According to PET-OMat-S (machine-learned potential), NbV2In (Ama2) (-1.5% biaxial strain in the (001) plane) has a V/N of 17 A^3/atom. At the MACE-MPA-0 (machine-learned potential) level, CZTS (I-42m) ([001] axis strained uniaxially by +0.5%) shows an E_strain of 0.060 meV/atom and a uniaxial tensile stress (negative in compression) of 0.196 GPa.